DFT results

* wurtzite Al0.75Sc0.25N with Si on 6.25% of the cation sites and compensating vacancies on 2.08% of the cation sites, (0001) film at +3% biaxial strain, one quasi-random Al32Sc12Si3N48 cell, lowest unconstrained path found for polarization reversal in 48 formula units: HSE06 on r2SCAN+rVV10 geometries (remark: not checked against measurements) switching barrier 47.8 meV per formula unit
* o-Hf0.5Zr0.5O2 (Pca2₁, polar), (011) layer under equibiaxial strain of -2%, one Hf16Zr16O64 special quasi-random cell, domain-wall-free polarization reversal through the tetragonal phase: HSE06 on r2SCAN+rVV10 geometries (remark: not checked against measurements) switching barrier 52.0 meV per formula unit
* polar orthorhombic HfO2 (Pca2₁) with N on 3.12% of anion sites, charge-compensated by vacancies on 1.56% of O sites, (111) film, 0% biaxial strain, Hf32O61N2 supercell, uniform switching with O crossing the cation planes via Pbcm: HSE06 on r2SCAN+rVV10 geometries (remark: not checked against measurements) switching barrier 208.6 meV per formula unit
* polar orthorhombic (Pca21) Hf0.5Zr0.5O2 with Ca on 6.25% of the cation sites and compensating vacancies on 3.12% of the O sites, (001) film at 0% biaxial strain, one quasi-random Hf15Zr15Ca2O62 cell, uniform polarization reversal with oxygen crossing the cation planes, through Pbcm: DFT (PBEsol) (remark: not checked against measurements) switching barrier 144.6 meV per formula unit, energy of the reversed state relative to the start, with the dopants left in place 1.1 meV per formula unit, spontaneous polarization (half the charge switched along c) 63.9 μC/cm²
* wurtzite GaN with Li on 12.5% of the cation sites and Hf on 25% of the cation sites, stress-free, one quasi-random Ga30Hf12Li6N48 cell, uniform polarization reversal through the layered hexagonal structure: r2SCAN+rVV10 (remark: not checked against measurements) switching barrier 145.9 meV per formula unit, energy of the reversed state relative to the start, with the dopants left in place -2.5 meV per formula unit, spontaneous polarization (half the charge switched along c) 110.7 μC/cm²
* cation-codoped polar orthorhombic HfO2 containing Sr (6.25% of cation sites) and Ta (12.5% of cation sites), stress-free, single Hf26Ta4Sr2O64 special quasirandom structure, collective polarization reversal through the nonpolar tetragonal intermediate: DFT (PBEsol) (remark: not checked against measurements) switching barrier 56.6 meV per formula unit, energy of the reversed state relative to the start, with the dopants left in place -15.1 meV per formula unit, spontaneous polarization (half the charge switched along c) 51.2 μC/cm²